DFT results

* polar Pca2₁ phase of ZrO2 with 6.25 cat.% Mg and compensating vacancies on 3.12% of O sites, (111) film, 0% biaxial strain, one Zr30Mg2O62 SQS: r2SCAN+rVV10 average AIM (Bader) charge of O -1.35 e